Simulation summary

r2SCAN, against HSE06's band edges predicts that a Sn substitutional on Sb (Sn_Sb) in NbSb3O8 in P1, triclinic has a defect's donor level, below the conduction-band bottom of 1.69 eV, a defect's acceptor level, above the valence-band top of 1.51 eV and a defect's deepest level, from the nearer band edge of 1.51 eV.
r2SCAN, against HSE06's band edges gives the Cd self-interstitial (Cd_i) in wurtzite CdTe a defect's donor level, below the conduction-band bottom of 0.37 eV and a defect's deepest level, from the nearer band edge of 0.77 eV.
r2SCAN, against HSE06's band edges predicts that a substitutional Se dopant (Se_Si) in open-framework Si (Si24) in Cmcm, orthorhombic has a defect's donor level, below the conduction-band bottom of 0.36 eV and a defect's deepest level, from the nearer band edge of 0.36 eV.
r2SCAN, against HSE06's band edges gives Sb on Si's site in tetragonal SiS2 in I-42d a defect's donor level, below the conduction-band bottom of 2.31 eV, a defect's acceptor level, above the valence-band top of 2.22 eV and a defect's deepest level, from the nearer band edge of 1.98 eV.